Calculated properties

| formula | system | functional | remark | ⟨σ_ion v⟩ for Maxwellian electrons at kT_e = 2 eV [m³/s] | ⟨σ_ion v⟩ for Maxwellian electrons at kT_e = 3 eV [m³/s] | ⟨σ_ion v⟩ for Maxwellian electrons at kT_e = 5 eV [m³/s] | ⟨σ_ion v⟩ for Maxwellian electrons at kT_e = 10 eV [m³/s] |
|---|---|---|---|---|---|---|---|
| gaseous TaCl5(AsH3) | name: (arsine)pentachlorotantalum | binary-encounter-Bethe (BEB) theory on G0W0 levels//ωB97X-D3(BJ) | not checked against measurements | 5.7e-16 | 5.4e-15 | 3.8e-14 | 2e-13 |
| gaseous Ir(Me-amd)(C2H4) | name: (N,N'-dimethylacetamidinato)(ethylene)iridium | binary-encounter-Bethe (BEB) theory on G0W0 levels//ωB97X-D3(BJ) | not checked against measurements | 3e-15 | 1.5e-14 | 6.5e-14 | 2.6e-13 |
| gaseous V(tBu)Cl3 | name: (tert-butyl)trichlorovanadium | binary-encounter-Bethe (BEB) theory on Hartree-Fock orbitals with an ωB97M-V threshold | not checked against measurements | 3.6e-16 | 3.3e-15 | 2.4e-14 | 1.4e-13 |
| gaseous Al(NEt2)3 | name: tris(diethylamido)aluminium | binary-encounter-Bethe (BEB) theory on G0W0 levels//ωB97X-D3(BJ) | not checked against measurements | 1.6e-15 | 1.1e-14 | 6.6e-14 | 3.3e-13 |
| gaseous CoI | name: cobalt monoiodide | binary-encounter-Bethe (BEB) theory on G0W0 levels//ωB97X-D3(BJ) | not checked against measurements | 6.1e-16 | 3.7e-15 | 1.9e-14 | 7.6e-14 |
| gaseous aniline | - | binary-encounter-Bethe (BEB) theory on G0W0 levels//ωB97X-D3(BJ) | not checked against measurements | 7.6e-16 | 4.8e-15 | 2.6e-14 | 1.2e-13 |
| gaseous InMe2(NHtBu) | name: (tert-butylamido)dimethylindium | binary-encounter-Bethe (BEB) theory on G0W0 levels//ωB97X-D3(BJ) | not checked against measurements | 8.1e-16 | 5.9e-15 | 3.6e-14 | 1.8e-13 |
| gaseous GeCl(OMe) | name: chloro(methoxo)germanium | binary-encounter-Bethe (BEB) theory on G0W0 levels//ωB97X-D3(BJ) | not checked against measurements | 2.7e-16 | 2.4e-15 | 1.6e-14 | 8.3e-14 |
| gaseous SiCl2(C2H4) | name: dichloro(ethylene)silicon | binary-encounter-Bethe (BEB) theory on G0W0 levels//ωB97X-D3(BJ) | not checked against measurements | 3.3e-16 | 2.9e-15 | 2e-14 | 1.1e-13 |
| gaseous InF | name: indium monofluoride | binary-encounter-Bethe (BEB) theory on G0W0 levels//ωB97X-D3(BJ) | not checked against measurements | 1.4e-16 | 1.1e-15 | 6.8e-15 | 3.5e-14 |
| gaseous Mo(NtBu)(NMe2)2 | name: (tert-butylimido)bis(dimethylamido)molybdenum | binary-encounter-Bethe (BEB) theory on G0W0 levels//ωB97X-D3(BJ) | not checked against measurements; a ground state's spin is unsure | 3.1e-15 | 1.5e-14 | 7e-14 | 3e-13 |
| gaseous Zr(OH) | name: hydroxozirconium | binary-encounter-Bethe (BEB) theory on G0W0 levels//ωB97X-D3(BJ) | not checked against measurements | 3.1e-15 | 1.2e-14 | 3.9e-14 | 1.1e-13 |
| gaseous InH2Et | name: ethyldihydridoindium | binary-encounter-Bethe (BEB) theory on G0W0 levels//ωB97X-D3(BJ) | not checked against measurements | 3.5e-16 | 2.7e-15 | 1.7e-14 | 8.4e-14 |
| gaseous SiClBrI | name: bromochloroiodosilyl radical | binary-encounter-Bethe (BEB) theory on G0W0 levels//ωB97X-D3(BJ) | not checked against measurements | 6.2e-16 | 4.8e-15 | 2.9e-14 | 1.3e-13 |
| gaseous RuMeCl2 | name: dichloro(methyl)ruthenium | binary-encounter-Bethe (BEB) theory on G0W0 levels//ωB97X-D3(BJ) | not checked against measurements | 3.9e-16 | 3.4e-15 | 2.3e-14 | 1.2e-13 |
| gaseous SO2Cl | name: chlorodioxosulfur | binary-encounter-Bethe (BEB) theory on G0W0 levels//ωB97X-D3(BJ) | not checked against measurements | 8e-17 | 9.3e-16 | 7.8e-15 | 4.9e-14 |
| gaseous AlH3(OMe2) | name: (dimethyl ether)trihydridoaluminium | binary-encounter-Bethe (BEB) theory on G0W0 levels//ωB97X-D3(BJ) | not checked against measurements | 3.3e-16 | 2.7e-15 | 1.7e-14 | 8.7e-14 |
| gaseous YH(NEtMe)2 | name: bis(ethylmethylamido)hydridoyttrium | binary-encounter-Bethe (BEB) theory on Hartree-Fock orbitals with an ωB97M-V threshold | not checked against measurements | 1.1e-15 | 6.9e-15 | 3.9e-14 | 1.9e-13 |
| gaseous MoCl(NCMe)2 | name: bis(acetonitrile)chloromolybdenum | binary-encounter-Bethe (BEB) theory on G0W0 levels//ωB97X-D3(BJ) | not checked against measurements | 7.7e-16 | 5.4e-15 | 3.2e-14 | 1.6e-13 |
| gaseous GeOBr2 | name: dibromooxogermanium | binary-encounter-Bethe (BEB) theory on G0W0 levels//ωB97X-D3(BJ) | not checked against measurements | 2.6e-16 | 2.5e-15 | 1.7e-14 | 9.1e-14 |
| gaseous AlCl2(hmds) | name: (bis(trimethylsilyl)amido)dichloroaluminium | binary-encounter-Bethe (BEB) theory on Hartree-Fock orbitals with an ωB97M-V threshold | not checked against measurements | 5.1e-16 | 4.9e-15 | 3.7e-14 | 2.1e-13 |
| gaseous LaF | name: lanthanum monofluoride | binary-encounter-Bethe (BEB) theory on G0W0 levels//ωB97X-D3(BJ) | not checked against measurements; spin-contaminated | 4.3e-15 | 1.5e-14 | 4.3e-14 | 1.2e-13 |
| gaseous SnCl(OH) | name: chloro(hydroxo)tin | binary-encounter-Bethe (BEB) theory on G0W0 levels//ωB97X-D3(BJ) | not checked against measurements | 2.6e-16 | 2.2e-15 | 1.4e-14 | 7.1e-14 |
| gaseous PbMe2 | name: dimethyllead | binary-encounter-Bethe (BEB) theory on G0W0 levels//ωB97X-D3(BJ) | not checked against measurements; too low, as an outer core shell is left out | 8.1e-16 | 4.8e-15 | 2.4e-14 | 1e-13 |
| gaseous PdCl2 | name: palladium dichloride | binary-encounter-Bethe (BEB) theory on G0W0 levels//ωB97X-D3(BJ) | not checked against measurements | 2.6e-16 | 2.5e-15 | 1.7e-14 | 8.9e-14 |
| gaseous NbCl4(NHtBu) | name: (tert-butylamido)tetrachloroniobium | binary-encounter-Bethe (BEB) theory on G0W0 levels//ωB97X-D3(BJ) | not checked against measurements | 6.3e-16 | 5.9e-15 | 4.2e-14 | 2.2e-13 |
| gaseous SeCl(NEtMe) | name: chloro(ethylmethylamido)selenium | binary-encounter-Bethe (BEB) theory on G0W0 levels//ωB97X-D3(BJ) | not checked against measurements | 6.4e-16 | 4.7e-15 | 2.9e-14 | 1.4e-13 |
| gaseous BCl(OEt) | name: chloro(ethoxo)boron | binary-encounter-Bethe (BEB) theory on G0W0 levels//ωB97X-D3(BJ) | not checked against measurements | 2.8e-16 | 2.2e-15 | 1.5e-14 | 8.1e-14 |
| gaseous SiF2ClBr | name: bromochlorodifluorosilane | binary-encounter-Bethe (BEB) theory on G0W0 levels//ωB97X-D3(BJ) | not checked against measurements | 1.3e-16 | 1.4e-15 | 1.1e-14 | 6.8e-14 |
| gaseous Ni(dmamp)2 | name: bis(1-dimethylamino-2-methyl-2-propoxo)nickel | binary-encounter-Bethe (BEB) theory on G0W0 levels//ωB97X-D3(BJ) | not checked against measurements | 1.6e-15 | 1.1e-14 | 6.4e-14 | 3.3e-13 |
| gaseous TiCl(OEt) | name: chloro(ethoxo)titanium | binary-encounter-Bethe (BEB) theory on G0W0 levels//ωB97X-D3(BJ) | not checked against measurements | 5.5e-16 | 3.8e-15 | 2.3e-14 | 1.1e-13 |
| gaseous Rh(thd)(CO)2 | name: dicarbonyl(2,2,6,6-tetramethyl-3,5-heptanedionato)rhodium | binary-encounter-Bethe (BEB) theory on G0W0 levels//ωB97X-D3(BJ) | not checked against measurements | 1.2e-15 | 9.1e-15 | 5.8e-14 | 3e-13 |